Simulation summary

r2SCAN gives the (100) surface plane of orthorhombic Co₂Sc₂Si (Immm, No. 71) (5.6 Å thick film) a DOS within ~0.2 eV of E_F of 0.790 states/eV per atom.

PBEsol gives neutral rhodium on the tungsten site (site 2 of 2) in orthorhombic RhIr₂W (Amm2, No. 38) (supercell of 32 atoms) a DOS within ~0.4 eV of E_F of 0.748 states/eV per atom.